Computed values

| Compound | Space group | Case | Functional | Remark | Result |
|---|---|---|---|---|---|
| monoclinic O2Zr | - | Si_Zr-O_i pair, charge +1, spin 1/2, about C1 symmetry, nucleus: Zr with 8 O at 2.04 to 2.71 Å, 2.71 Å from the atom with the most spin | DD-PBE0 on HSE06 geometries | the isotropic part is numerically unsure by about 3 MHz; the isotropic part lacks core polarization | ⁹¹Zr Fermi contact term A_iso 2.57 MHz |
| ordered Hf0.5Zr0.5O2 | Pc | C_O-Mg_Hf pair, polar orthorhombic phase, Hf and Zr in alternate (001) planes, charge -1, spin 1/2, on the O site with 2 Hf and 1 Zr at a mean 2.11 Å, about C1 symmetry, nucleus: O with 2 Zr at 2.10 to 2.21 Å, 1 Mg at 2.17 Å and 1 Hf at 2.18 Å, 2.75 Å from the atom with the most spin | HSE | - | smallest-magnitude principal value of the ¹⁷O hyperfine tensor -15.1 MHz; ¹⁷O A-tensor eigenvalue of intermediate magnitude -15.2 MHz; principal component of A(¹⁷O) with the largest absolute value -32.7 MHz; core-polarization contribution to the ¹⁷O isotropic hyperfine coupling constant 4.41 MHz |
| W substituting for Al at the Σ5 (310)[001] symmetric tilt grain boundary in θ-CuAl2 | - | substituting on the most open Al site, one solute atom per 0.91 nm² | r²SCAN | not checked against measurements | segregation energy E_seg (zero: solute substituting in bulk CuAl2, negative: bound) -0.21 eV |
| α-cristobalite SiO2(101) with 4.9 single silanols per nm² | - | reaction O-SnBr3* + NH3 → O-SnBr2(NH2)* + HBr (co-reactant's ligand exchange; following O-H* + SnBr4 → O-SnBr3* + HBr; the grafted Sn is bonded to one O of the surface), 1.63 nm² cell | r2SCAN+rVV10 | - | E_HOMO (slab, vs. vacuum, before reaction) -8.02 eV; energy of the slab's lowest unoccupied state relative to the vacuum level before reaction -3.98 eV; change in outward electric dipole moment per cell on forming the activated complex from the unreacted surface -0.10 e Å |
| OH/H-terminated Ge(100)-(2×1) (one of each per dimer, all OH on the same side of the dimer row) | - | surface Ge atom (bonded to 3 Ge, and to O of the adsorbate; 2.8 Å below the adsorbate-free surface's top heavy atom) beside reacted O3 (split into O (on Ge) and O2 (on Ge)), surface coverage 0.78 nm⁻² | PBEsol ΔSCF on r2SCAN+rVV10 geometries | a 3p hole stands in for the 3d one; other products may be lower | E_B(Ge 3d5/2) (adsorbate-free surface E_vac = 0, calibrated to one experimental line) 34.32 eV; ΔBE(Ge 3d5/2) vs. the substrate peak 0.45 eV |
| interstitial La in amorphous Nb2O5 | - | total charge +3, sample mean over the set of cells | r²SCAN | a learned potential made the glass | Q_Bader(La) at the saddle point of the migration path 2.23 e; transition-state total magnetic moment for migration 0.0 μ_B; nearest-neighbour distance of La at the migration saddle point 2.29 angstrom; network deformation energy of the glass in the activated state of the diffusion hop 4.80 eV |
| layered hexagonal GaN alloyed with In (16.7% of the cation sublattice), flat layers imposed | - | lattice-matched in plane to wurtzite (0001), biaxially strained by -1%, one SQS supercell (Ga40In8N48) | DFT-LDA | not checked against measurements | lattice constant a 3.178 angstrom; c lattice parameter 5.292 angstrom |
| amorphous In-Ga-Zn oxide (In:Ga:Zn = 1:2:1) | - | O atom (bonded to 2 Ga and 1 Zn; 2.76 Å from the defect) at an O vacancy holding one H (charge +1; as H on metal; the missing O was bonded to 2 Ga and 1 Zn; nearest metals Ga at 1.6 Å, Zn at 2.6 Å, Ga at 2.7 Å, Ga at 2.9 Å and Ga at 3.1 Å) | LAK on r2SCAN geometries | such values missed their lab check; a learned potential made the glass | ¹⁷O quadrupolar coupling constant C_Q 5.37 MHz |
| bare (001) surface of C54-TiSi2 | - | C atom (bonded to 3 H and Si; one of 4 alike) of intact adsorbed SiMe3(NHSiMe3), surface coverage 0.64 nm⁻² | r2SCAN ΔSCF on r2SCAN+rVV10 geometries | not checked against measurements; the thin slab distorts; the surface is metastable, as it has a lower form; a bond of the surface opens; the hole is probably overscreened in this small cell | core-level C 1s binding-energy shift (relative to C bonded to 3 H and Si in gaseous SiMe3(NHSiMe3), after adding the adsorbate-free surface's work function) -0.86 eV |
| aqueous cleavage of the Si-O bond of SiF-O at a bridgehead of the cage Si(OSiH2O)3SiH (a cluster model of SiO2) by HF with H3O⁺ | - | 3 additional explicit water molecules, 1 M preassociated etchant, associative pathway | PBE0-D3(BJ)/SMD//B3LYP-D4 | this method missed its lab check; in ωB97M-V/SMD it lies below a neighboring minimum, so is no barrier from that side | Gibbs free energy change from the isolated reactants to the second transition state (hydrogen transfer) at 25 °C 53.2 kJ/mol; free energy of the third transition state (Si-O bond breaking) with respect to the isolated reactants at 25 °C 55.0 kJ/mol |
| aqueous silicon–carbon bond hydrolysis facilitated by 1,2-diaminoethane in the Si(OH)2F–CH3 cluster representing a low-κ organosilicate | - | extra explicit waters: 3, etchant: 1 M, mechanism: associative | ωB97M-V/SMD//B3LYP-D4 | this method missed its lab check | gas-phase electronic energy term in the Gibbs free energy barrier ΔG‡ at 25 °C 56.9 kJ/mol; continuum solvation component of the Gibbs free energy barrier at 25 °C 17.1 kJ/mol; zero-point correction to the Gibbs free energy barrier at 25 °C 1.7 kJ/mol; thermal enthalpy part of the Gibbs energy barrier at 25 °C -2.9 kJ/mol; contribution of the entropy of activation to ΔG‡ at 25 °C (−TΔS‡) 59.2 kJ/mol |
| acid hydrolysis of the Si-O bond in SiH3-OH by aqueous H3O⁺ | - | extra explicit waters: 3, etchant: 1 M, mechanism: associative | DLPNO-CCSD(T)/CBS//B3LYP-D4 plus ωB97M-V/SMD solvation | this method missed its lab check; probably too high, as the hydronium must stay beside the bond | effective activation Gibbs energy at 25 °C (maximum rise above the lowest preceding minimum, reactants included) 48.4 kJ/mol; log10 of the Eyring rate constant per bond (s⁻¹) at 25 °C and 1 M etchant 4.3 |
| Ti2AlC | P63/mmc | F trapped at a vacancy of C, F next to 6 Ti, including the vacancy's formation, F taken from F2 gas, removed C referred to the pure element | PBEsol on rescaled r2SCAN geometries | not checked against measurements | solution energy without ZPE correction -1.22 eV; energy of dissolution (r2SCAN ZPVE included) -1.20 eV |
| amorphous In-Ga-Zn oxide (In:Ga:Zn = 3:1:1) | - | O atom (of a hydroxyl; neighbours In at 2.18 Å (which has 6 O), In at 2.21 Å (6 O), In at 2.44 Å (6 O); H at 0.994 Å; 0.99 Å from the defect) at interstitial H (charge +1; as a hydroxyl; nearest metals Zn at 2.2 Å, In at 2.4 Å, In at 2.6 Å, Ga at 2.6 Å and In at 2.9 Å), 1 eV broadening, energy scale calibrated to ZnO's measured peak | r2SCAN with a full core hole | not checked against measurements; a learned potential made the glass | σ_peak (O K-edge absorption, 1st of 3 peaks) 0.87 Mb; oxygen K-edge photoabsorption cross section at peak 2 of 3 1.29 Mb; O K-edge XANES peak cross-section (peak 3 of 3) 0.42 Mb |
| GaN | - | Pt_Ga defect, q = -1, S = 2/2, without phonon–carrier scattering, orientational average | HSE06 (partly with r2SCAN force constants) + T-matrix and Boltzmann transport | the same calculation in r2SCAN missed its lab check on dopants that give free carriers; the defect's scattering is probably a little low; leaves out scattering by the defect's spin or reorientation; rough, as it's largely extrapolated to long waves | lattice thermal conductivity at 300 K for a defect concentration of 1 × 10²¹ cm⁻³ 16.2 W/m·K |
| one Ga atom on free-standing monolayer 1H-WSe2 with a vacancy of one W and three of its Se neighbours (cut from the upper face) | - | - | RPBE on r2SCAN+rVV10 geometries | not checked against measurements; a trap on the path costs more to leave; from below, a trap on the path costs more to leave; leaving the opening costs more | penetration barrier from above, relative to the landing site 0.52 eV; E_a for penetration of the sheet from below, from the landing site 0.42 eV |
| reaction Cu(hfac)2* + H* → Cu(hfac)* + Hhfac* on Al/Cu-terminated η2-CuAl(001) (axes b < c < a) | - | Hhfac: hexafluoroacetylacetone (enol), hfac: hexafluoroacetylacetonate | optB88-vdW//rev-vdW-DF2 | this method puts whole depositions too far uphill | reaction energy with each species adsorbed separately -1.06 eV |
| Si dangling bond with three N back-bonds plus an added O atom near the interface between Si3N4 and the polar faces of GaN | - | 1.0 Å from the N-face GaN (000-1) interface (interface 2) into the amorphous Si3N4 | HSE | one site in one model; a metastable level; a lower structure may be missing; the passivant also bonds to other atoms; its rebonding leaves an atom further out short of a bond; this method missed its lab check | (+1/0) charge transition level above the VBM of GaN 2.98 eV |
| B1-phase AlN with Sr occupying 4.17% and Zr occupying 4.17% of cation sites | - | fully relaxed Al44Sr2Zr2N48 supercell, one special quasi-random structure | r2SCAN+rVV10 | - | V/N_cation 17.64 Å^3 |
| antipolar orthorhombic (Pbca) Hf0.5Zr0.5O2 with La on 6.25% of the cation sites and Cl on 3.12% of the anion sites | - | stress-free, one quasi-random Hf15Zr15La2O62Cl2 cell | GGA-PBEsol | not checked against measurements | computed bandgap energy (counting any defect levels) 3.6 eV |
| am-InGaZnO4 | - | O atom (bonded to 2 In and 1 Ga; 2.69 Å from the defect) at an O vacancy with one H 4.0 Å away (charge -1; as H on metal; the missing O was bonded to 1 In, 1 Ga and 1 Zn; the metals nearest to the vacant site are Ga at 1.4 Å, In at 1.7 Å, Zn at 2.2 Å, Zn at 3.3 Å and In at 3.5 Å) | LAK on r2SCAN geometries | such values missed their lab check; a learned potential made the glass; metals trap two of the electrons, and in HSE06 such forms are almost never as stable as charge +1; the sign means little, as η is near 1 | ¹⁷O quadrupolar coupling constant C_Q 4.41 MHz |
| free-standing ZrO2 slab (parent phase: monoclinic P21/c, orientation: (-111), cation layers: 6) | - | clean, 1 Sn-for-Zr substitution per surface cell of 44 Å², dopants in the outermost cation layer | one-shot HSE06 on r2SCAN+rVV10 orbitals and geometries | not checked against measurements | solution energy (taking up rutile SnO2 and giving off monoclinic ZrO2) 0.300 eV per Sn |
| SiO2 on (110) silicon | - | Si atom (bonded to 2 O at 1.61 to 1.63 Å and 2 Si at 2.31 to 2.34 Å; bonded to the added O; 0.6 Å into the Si from the interface) at interstitial O (charge 0; 2.0 Å into the Si from the interface) in a stack | HSE | one small model of the interface | net charge on Si from ground-state IAO population analysis 0.99 e |
| diamond (C) | - | Fe_i defect, +2 charge state, excluding phonon scattering by free carriers | HSE06 (partly with r2SCAN force constants) + T-matrix and Boltzmann transport | the same calculation in r2SCAN missed its lab check on dopants that give free carriers; from a small supercell, whose images affect the defect strongly | defect concentration at which κ_latt(300 K) is 10% below its defect-free value 6.9e+17 per cm³; defect concentration at which κ_latt(300 K) is 50% below its defect-free value 8.9e+18 per cm³ |